Computed values

Crystal  Space group  System  Functional  Remark  Result
amorphous Al2O3 with 7.2 F per nm²  -  ligand transfer F* + Hacac → acac* + HF, which hands acac to a top Al atom (originally bonded to 2 O and 2 F), 1.11 nm² cell  r2SCAN+rVV10  one patch of a glass that a learned potential made; the surface is metastable, as it has a lower form  change in zero-point energy from the adsorbed state to the transition state -0.14 eV; zero-point vibrational energy correction to the TS energy, with separated reactants as the zero of energy -0.05 eV; change in zero-point energy on adsorption, before reaction 0.09 eV; ZPE(separated products) − ZPE(separated reactants) -0.04 eV
hexagonal La2O3  P-3m1  Se on O's site, on the 1a site with 6 La + 6 O neighbours at a mean 2.94 Å  HSE06  this charge state isn't settled  shortest Se–La separation, defect charge -1 2.89 Å; Δr(Se) from the lattice site, q = -1 0.00 Å; shortest Se–La separation, defect charge -2 2.88 Å; Δr(Se) from the lattice site, q = -2 0.00 Å
clean Ru(0001)  -  reaction Hf(NMe2)4 → C8H23HfN4* + H* (by C-H scission; Hf(NMe2)4 = tetrakis(dimethylamido)hafnium) at a full inhibitor layer of CF3COOH (bound by CF3COOH → C2O2F3* + ½ H2; 6.3 per nm²), less one molecule per cell,, lateral cell area 1.57 nm², under 10 Pa of gas  transition-state theory on rev-vdW-DF2//r2SCAN+rVV10  not checked against measurements; the adsorbed precursor is ionized, so this holds only at about one per cell; with estimated vibrations  Arrhenius activation energy for reaction from the adsorbed state (250 °C) 1.19 eV; decadic logarithm of the rate coefficient in s⁻¹ for reaction out of the adsorbed state at 250 °C -2.8
InGaZnO4  P2/m  Os on Ga's site, Ga and Zn ordered in rows, charge +3, spin 1, about Cs symmetry, nucleus: Ga with 4 O at 1.83 to 1.93 Å, 3.28 Å from the atom with the most spin  HSE06  -  ⁶⁹Ga nuclear quadrupole coupling eQV_zz/h 18.3 MHz; EFG asymmetry parameter η 0.26; N↑ − N↓ in the atom's Voronoi cell 0.005 electrons; s-orbital spin population in the atom's PAW sphere 0.002 electrons; p-orbital spin population in the atom's PAW sphere 0.003 electrons; atomic d spin population ρd (PAW sphere) 0.001 electrons
the gas-phase dissociation Cu(O2CH) → Cu + O2CH  -  -  B2GP-PLYP-D3(BJ)//ωB97X-D3(BJ)  not checked against measurements  bond dissociation energy at 0 K 3.70 eV
Si-doped GaN (P63mc, 2.78% of Ga sites substituted, 1.2×10²¹ cm⁻³)  -  periodic neutral impurities, r2SCAN lattice of the undoped host, spin-orbit coupling neglected  r²SCAN  the same calculation in HSE06 missed its lab check  EF relative to the VB edge 3.632 eV; upward shift of the absorption onset energy 1.494 eV; optical effective mass of electrons m*_opt 0.467 m_e; Drude plasma frequency 1.90 eV
amorphous Si3N4 film surface with NH2 and NH site densities of 4.3 and 4.3 nm⁻², respectively  -  full inhibitor layer of butyltrihydroxysilane (bound by Si(nBu)(OH)3 + NH2* → SiC4H11O3* + NH3), supercell area 1.16 nm², surface density 3.4 molecules per nm²  r2SCAN+rVV10  one patch of a glass that a learned potential made; the slab has a lower form  diameter of the largest gap after removing the most weakly bound molecule 4.2 Å; vdW surface coverage fraction 0.95; maximum pinhole diameter 1.1 Å; ⟨z_top⟩ of the adsorbed molecules relative to the surface 6.3 Å
the gas-phase oxidative addition RhCl(CO) + SiH2Cl2 → RhH(SiHCl2)Cl(CO)  -  -  ωB97M-V//ωB97X-D3(BJ)  this method missed its lab check on activation energies; a lower saddle may exist  H(TS) − H(separated reactants) at 298 K for triplet step 2 of 2 60.1 kJ/mol
amorphous oxide of In and Ga in the atomic ratio 3:1  -  In atom (bonded to 6 O; to 5 O without the defect; 3.67 Å from the defect) at interstitial H (charge -1; as H on metal; nearest metals In at 1.8 Å, In at 2.1 Å, In at 3.1 Å, In at 3.5 Å and In at 3.7 Å)  LAK on r2SCAN geometries  such values missed their lab check, which had only other elements; a learned potential made the glass; usually not the lowest form at this charge  ¹¹⁵In NMR quadrupolar coupling parameter C_Q 124 MHz
(CH3)2NNH2* → N(CH3)2* + NH2* on Ir(111) precovered with 9.7 F atoms/nm²  -  supercell area of 1.03 nm²  optB88-vdW//rev-vdW-DF2  the same calculation in rev-vdW-DF2 missed its lab check on clean surfaces' barriers; the barrier may be too low, as DFT didn't follow the whole path  activation energy (Ea) relative to the adsorbed reactant state 0.79 eV; activation energy of the reverse reaction from the separately adsorbed products 1.14 eV; change in apparent activation energy relative to the clean surface, both measured from the gas phase -1.45 eV
Si3≡Si• dangling bond near the HfO2/Si(001) interface  -  0.7 Å into the Si from interface 2, the lower (001) face of Si against HfO2, total charge 0, reaction: Si• + H2O → Si-OH + H  r2SCAN + harmonic transition-state theory  one path at one site in one model; the released atom ends up bonded, not free; an end point may not be fully relaxed; more than one step, with one saddle converged; only H's modes are counted, with one too many at the saddle; no tunnelling; not checked against measurements  forward-rate isotope ratio, H over D, at T = 125 °C 1.1; forward-rate isotope ratio, H over D, at T = 400 °C 1.1
amorphous silicon oxycarbide with 9% C and no H (modelled as Si42C10O64)  -  reaction Si-O + HCl → Si-Cl + H-O of one molecule with one Si-O bond, lowest found in a search over such bonds  r2SCAN+rVV10  barely checked against measurements; the glass is a bond-switching model; probably about 0.2 eV too low, to judge by coupled cluster on molecules  transition-state energy relative to the gas-phase molecule and pristine glass 0.11 eV
C  Fd-3m  Cl on C's site, charge +2, 1 unpaired electron, no free-carrier scattering  PBEsol (partly with r2SCAN force constants) + T-matrix and Boltzmann transport  the same calculation in r2SCAN missed its lab check on dopants that give free carriers; leaves out scattering by the defect's spin or reorientation; from a small supercell, whose images affect the defect strongly; the force constants are rough  threshold defect concentration (10% decrease in lattice thermal conductivity κ_lat, 300 K) 1e+18 cm⁻³; threshold defect concentration (50% decrease in lattice thermal conductivity κ_lat, 300 K) 1.4e+19 cm⁻³
Pt5SiSb  P4/mmm, No. 123  r2SCAN-relaxed structure  HSE06 + Boltzmann transport with a constant mean free path  the same calculation in r2SCAN missed its lab check  single-band carrier concentration at 295 K from the absolute value of the mean RH 1.72 ×10²² cm⁻³; Hall-effect mobility at 295 K per nm of carrier mean free path 2.17 cm² V⁻¹ s⁻¹
polar orthorhombic (Pca21) ZrO2 with Ca on 3.12% of the cation sites and compensating vacancies on 1.56% of the O sites  -  (111) film at +2% biaxial strain, one quasi-random Zr31CaO63 cell, uniform polarization reversal with oxygen crossing the cation planes, through Pbcm  LDA  the same calculation in r2SCAN+rVV10 missed its lab check; real films switch at far lower fields  intrinsic coercive field for forward switching, from the steepest slope of the energy path 17.4 MV/cm; Ec (intrinsic, max. path slope, backward) 16.0 MV/cm
an isolated pair of neutral Sc and Ag atoms  -  lowest electronic state found, head-on collision, by centre-of-mass energy  scalar-relativistic LDA  not checked against measurements  r_min at 1 eV 1.855 Å; r_min at 3 eV 1.742 Å; r_min at 10 eV 1.540 Å; r_min at 30 eV 1.312 Å; r_min at 100 eV 1.043 Å; r_min at 300 eV 0.812 Å
the aqueous cleavage of the Si-O bond of Si(OH)F2-OSiH3 (a cluster model of SiO2) by F⁻  -  3 further explicit waters, etchant at 1 mol/L, associative path  r2SCAN-D4/SMD//B3LYP-D4  this method missed its lab check  G(reactant complex) − G(separated reactants) at 25 °C 3.0 kJ/mol; Gibbs free energy at 25 °C of adduct intermediate Int1 referenced to the infinitely separated reactants -17.4 kJ/mol; ΔG‡(TS2) with respect to the separated reactants for Si–O bond formation at 25 °C 10.3 kJ/mol; second-intermediate free energy referenced to the free reactants (adduct, 25 °C) 9.0 kJ/mol; Gibbs energy ΔG of transition state 3 (involving 2 hydrogen transfers) at 25 °C referenced to the reactants at infinite separation 40.5 kJ/mol; relative Gibbs energy of intermediate 3 (adduct, 25 °C, separated reactants = 0) 30.3 kJ/mol
aluminum  Fm-3m, No. 225  jump of one solute Ta atom into a neighboring Al vacancy, jump vector (0, 0.5, 0.5) in fractional coordinates, jump length 2.83 Å  RPBE + a wind-force scattering model  the same calculation in r2SCAN missed its lab check  wind effective valence times resistivity, K, with the current parallel to the atomic jump (negative sign for a wind force along the electron flow) -1121 micro-ohm cm
tetragonal (P42/nmc) ZrO2 with Ti on 6.25% of the cation sites  -  clamped to the polar phase's (001) plane at -3% biaxial strain, in its own lowest orientation, one quasi-random Zr30Ti2O64 cell  LDA  the same calculation in r2SCAN+rVV10 missed its lab check  film energy relative to the polar orthorhombic phase (Pca2_1) film -24.9 meV per formula unit
Ti(NH)Cl(ads) → TiNCl(ads) + H(ads) on TiN(100) with mixed N/Ti termination  -  -  rev-vdW-DF2  the barrier may be too low, as DFT didn't follow the whole path  N-H bond length in the transition state (breaking bond) 1.45 Å; magnitude of the imaginary vibrational wavenumber at the saddle point, slab kept rigid 1208 1/cm; net Bader charge of the adsorbate at the transition state -0.58 e; zero-point energy correction to the forward activation energy -0.11 eV
gas-phase dissociative electron attachment e⁻ + nOctSH → CH3CH2CH2CH2CH2CH2CH2CHSH⁻ + H  -  parent molecule: 1-octanethiol  ωB97M-V//ωB97X-D3(BJ)  not checked against measurements  thermochemical onset at 0 K 3.30 eV
wurtzite aluminum nitride  P6_3mc, No. 186  P_N defect, charge +3, spin 1/2, about C1 symmetry, nucleus: Al with 4 N at 1.87 to 1.91 Å, 4.97 Å from the atom with the most spin  DD-PBE0 on HSE06 geometries  a lower, rearranged state exists  ²⁷Al CQ -3.66 MHz; N↑ − N↓ in the atom's Voronoi cell 0.007 electrons
process Mo(NH2)Cl(a) → Mo(HCl)(NH)(a) on a β-Mo2N(001) slab terminated by Mo/N  -  -  RPBE//rev-vdW-DF2  this method puts whole depositions too far uphill; the program warned about an electronic state  ΔE of reaction with adsorbates at infinite separation 2.58 eV
CH3N(CH)CH2* dissociation into CH3NCH2* and CH* on the Al/Rh-terminated RhAl(110) surface  -  -  harmonic transition-state theory on r2SCAN+rVV10//rev-vdW-DF2  the same calculation in rev-vdW-DF2 missed its lab check on barriers  log10(k1/s⁻¹), forward step, T = 200 °C -0.6; log10(k1/s⁻¹), forward step, T = 300 °C 1.7; log10(k1/s⁻¹), forward step, T = 400 °C 3.4; log10 of the backward rate constant in site⁻¹ s⁻¹ at 300 °C and unit coverages 4.9
a-InGaZnO (In:Ga:Zn = 10:1:1)  -  In atom (bonded to 6 O; 2.82 Å from the defect) at interstitial H (charge +1; as a hydroxyl; nearest metals Zn at 2.2 Å, In at 2.6 Å, In at 2.7 Å, In at 2.8 Å and In at 2.9 Å)  HSE06 on r2SCAN geometries  such values missed their lab check, which had only other elements; a learned potential made the glass  ¹¹⁵In NMR quadrupolar coupling parameter C_Q -268 MHz
hydroxylated (-111) surface of monoclinic ZrO2, with 4.5 bridging OH groups per nm²  -  HfCl4 adsorbed on a full inhibitor layer of butylphosphonic acid (bound by BuPO3H2 + OH* → PC4H10O3* + H2O; 4.5 per nm²), less one molecule per cell,, lateral cell area 1.33 nm², under 10 Pa of gas  transition-state theory on r2SCAN+rVV10  not checked against measurements; a better pose may have been missed; the reference layer relaxed to a lower form; with estimated vibrations  log10 of the equilibrium fractional coverage of the molecular (non-dissociated) precursor state at 250 °C, ignoring its reactions -9.0
gaseous IrCl3Br  -  name: bromotrichloroiridium  PBE0-D3(BJ)//ωB97X-D3(BJ)  not checked against measurements  anion vertical detachment energy 4.48 eV
aqueous cleavage of the Hf-N bond of Hf(NH2)3-NHHf(NH2)3 (a cluster model of a nitrogen-rich nitride of Hf) by HCl  -  reactants plus 3 explicit H2O, preformed etchant complex conc. 1 M, incoming group attaches to the metal first  ωB97M-V/C-PCM//B3LYP-D4  this method missed its lab check; rough, as its top isn't a saddle; the metal has fewer neighbors than in many solids, so may react far more easily than its film; the metal may hold too few waters; ωB97M-V's barriers on metals are below measured ones; forms with a further bridge, which can be much lower, were left out  Δ‡G at 25 °C (greatest increase from the reactants or any preceding local minimum) 65.7 kJ/mol; lg(k/s⁻¹) per bond from Eyring theory at 25 °C and c(preassociated etchant) = 1 mol/L 1.3
solid Sn2F4  -  molecules joined by long bonds, space group C2/c, 4 formula units per primitive cell  rev-vdW-DF2  this method missed its lab check on differences between like compounds; melting and decomposition are ignored; this functional's sublimation energies depend on the pseudopotentials  log10 vapour pressure (Pa) at 25 °C -13.3; log10 vapour pressure (Pa) at 350 °C 1.1; log10 vapour pressure (Pa) at 400 °C 2.1; log10 vapour pressure (Pa) at 450 °C 2.9; equilibrium sublimation temperature at p = 1 Torr 676 K
gas-phase formation of WH(O)2Cl and BH2Cl from WO2Cl2 and BH3 via ligand exchange  -  -  ωB97X-D3(BJ)  -  entropy of reaction at 298 K and 1 bar 23.2 J/(mol K); zero-point energy difference (products minus reactants) 2.2 kJ/mol
F_O in amorphous In-Ga-Zn-O (In:Ga:Zn = 1:2:1)  -  site: O, original first shell: 3 Zn at 1.93/1.94/2.01 Å + 1 Ga at 2.02 Å  HSE06  a learned potential made the glass; not checked against measurements; one site in one model  trap depth Ec − Et (-/+) -0.73 eV
gas-phase dissociative electron attachment e⁻ + BH2(NMe2) → BH2 + NMe2⁻  -  -  ωB97M-V//ωB97X-D3(BJ)  not checked against measurements  thermochemical onset at 0 K 5.23 eV